First-principles data

- K4OI2 in I4/mmm, tetragonal: r²SCAN+rVV10 shifted to the HSE06 gap theoretical absorption edge offset above E_g 0.39 eV, direct-transition absorption onset at α = 10 × 10⁴ cm⁻¹ 5.35 eV, α at 589 nm (direct transitions only) 0.00 per μm, ideal solar conversion efficiency of a 0.5 micron thick PV cell without phonon-assisted absorption 6.8 %
- AuGeF6 in P-1, triclinic: r²SCAN+rVV10 average QTAIM charge of Au 1.31 e, average QTAIM charge of Ge 2.79 e, average QTAIM charge of F -0.68 e
- Al2Cu7Y3 in R-3m, rhombohedral: r2SCAN N_4d(E_F) of Y in states/(eV·Y atom) 1.05, N_3d(E_F) of Cu in states/(eV·Cu atom) 0.14, N_3p(E_F) of Al in states/(eV·Al atom) 0.46
- VCr3Na3O8 in C2, monoclinic: r²SCAN+U formation energy per atom -2.3 eV per atom
- magnesium oxalate in P21/c, monoclinic: r2SCAN EFG tensor eigenvalue V_zz for Mg -2.61 ×10²¹ V/m², asymmetry parameter of the electric field gradient at Mg 0.39, unsigned quadrupole coupling constant (QCC) of Mg 12.5 MHz, Mg NQR frequency ν_NQR (highest line) 3.66 MHz, EFG tensor eigenvalue V_zz for C 4.09 ×10²¹ V/m², asymmetry parameter of the electric field gradient at C 0.35
- In3Pt2 in P-3m1, trigonal: r2SCAN formation energy per atom -0.6 eV per atom
- Al4Ga2Sc3 in C2/m, monoclinic: r2SCAN bulk elastic modulus 90 GPa
- CsCe2AgSe4 in Cmcm: r²SCAN+rVV10 average Bader volume of Cs 35.8 Å3, average Bader volume of Ag 21.3 Å3, average Bader volume of Ce 21.8 Å3, average Bader volume of Se 35.8 Å3
- bismuth diselenide in C2/m, monoclinic: r²SCAN+rVV10 m*_DOS,h 1.3 m₀, 300 K effective density of valence-band states N_V 3.8e+19 cm^-3, energy separation between the two highest valence bands 0.14 eV
- Co4Y5 in C2/m, monoclinic: r2SCAN formation energy per atom 0.0 eV per atom
- IrFeNa2O6 in Cm, monoclinic: r²SCAN+U elastic stiffness C46 9.7 GPa
- RhAg2Br6 in P-31m, trigonal: r²SCAN+rVV10 shortest Rh–Br bond length 2.49 Å, shortest Ag–Br bond length 2.79 Å